formula & case & theory & remark & result \\
\hline
a-In–Ga–Zn–O with cation ratio In:Ga:Zn = 3:2:1 & In atom (bonded to 5 O at 2.07 to 2.19 Å) (the higher in coupling of 2 such), pristine, quenched model 6 & r2SCAN & such values missed their lab check, which had only other elements; a learned potential made the glass & quadrupole coupling constant C_Q of ¹¹⁵In 163 MHz; quadrupole asymmetry parameter η 0.74 \\
a-In–Ga–Zn–O with cation ratio In:Ga:Zn = 4:1:1 & In atom (bonded to 7 O; to 6 O without the defect; 3.94 Å from the defect) at interstitial H (charge -1; as H on metal; nearest metals Zn at 1.7 Å, In at 1.9 Å, In at 3.1 Å, Zn at 3.2 Å and In at 3.2 Å) & LAK on r2SCAN geometries & such values missed their lab check, which had only other elements; a learned potential made the glass; usually not the lowest form at this charge & quadrupole coupling constant C_Q of ¹¹⁵In 85 MHz \\
amorphous In-Ga oxide (In:Ga = 2:1) & In atom (with a share of the trapped electrons; neighbours O at 2.18, 2.20, 2.23 and 2.27 Å; nearest metal Ga at 2.64 Å; 2.55 Å from the defect) at interstitial H (charge -1; as a hydroxyl; nearest metals In at 2.6 Å, In at 2.8 Å, In at 2.8 Å, In at 2.8 Å and Ga at 2.8 Å) & LAK on r2SCAN geometries & such values missed their lab check, which had only other elements; a learned potential made the glass; metals trap two of the electrons, and in HSE06 such forms are almost never as stable as charge +1; includes a lasting rearrangement of the glass & quadrupole coupling constant C_Q of ¹¹⁵In -217 MHz; quadrupole asymmetry parameter η 0.53 \\
amorphous In-Ga oxide (In:Ga = 1:2) & In atom (neighbours O at 2.10, 2.10, 2.14 and 2.16 Å; H at 1.86 Å; nearest metal In at 3.10 Å; 1.86 Å from the defect) at interstitial H (charge -1; as H on metal; nearest metals In at 1.9 Å, In at 2.0 Å, Ga at 3.2 Å, Ga at 3.2 Å and In at 3.5 Å) & LAK on r2SCAN geometries & such values missed their lab check, which had only other elements; a learned potential made the glass; usually not the lowest form at this charge; includes a lasting rearrangement of the glass & quadrupole coupling constant C_Q of ¹¹⁵In -214 MHz; quadrupole asymmetry parameter η 0.60 \\
amorphous In-Zn-O with In:Zn = 2:1 & In atom (bonded to 5 O; 3.20 Å from the defect) at an O vacancy holding one H (charge +1; as H on metal; the missing O was bonded to 3 In; nearest metals In at 2.0 Å, In at 2.3 Å, In at 2.4 Å, In at 3.1 Å and In at 3.2 Å) & LAK on r2SCAN geometries & such values missed their lab check, which had only other elements; a learned potential made the glass; the structure isn't a minimum in HSE06 & quadrupole coupling constant C_Q of ¹¹⁵In 354 MHz \\
amorphous In-Zn-O with In:Zn = 1:2 & In atom (bonded to 5 O; to 6 O without the defect; 2.32 Å from the defect) at an O vacancy (charge +2; the missing O was bonded to 1 In and 3 Zn; nearest metals Zn at 1.9 Å, Zn at 2.3 Å, In at 2.3 Å, Zn at 2.6 Å and Zn at 2.9 Å) & HSE06 on r2SCAN geometries & such values missed their lab check, which had only other elements; a learned potential made the glass & quadrupole coupling constant C_Q of ¹¹⁵In -156 MHz \\
a-In–Ga–Zn–O with cation ratio In:Ga:Zn = 2:3:1 & In atom (bonded to 6 O; 2.61 Å from the defect) at interstitial H (charge -1; as a hydroxyl; nearest metals Ga at 2.5 Å, In at 2.6 Å, In at 2.7 Å, In at 3.0 Å and In at 3.2 Å) & r2SCAN & such values missed their lab check, which had only other elements; a learned potential made the glass; it may ionize in a larger cell; metals trap two of the electrons, and in HSE06 such forms are almost never as stable as charge +1 & quadrupole coupling constant C_Q of ¹¹⁵In -112 MHz; quadrupole asymmetry parameter η 0.08 \\
low-density amorphous InGaZnO₄ (5.24 g/cm³) & In atom (bonded to 5 O; to 6 O without the defect; 2.57 Å from the defect) at an O vacancy (charge +2; the missing O was bonded to 1 In and 2 Ga; nearest metals Ga at 2.0 Å, In at 2.6 Å, Zn at 2.8 Å, Ga at 2.8 Å and Ga at 3.2 Å) & r2SCAN & such values missed their lab check, which had only other elements; a learned potential made the glass; includes a lasting rearrangement of the glass & quadrupole coupling constant C_Q of ¹¹⁵In 159 MHz; quadrupole asymmetry parameter η 0.36 \\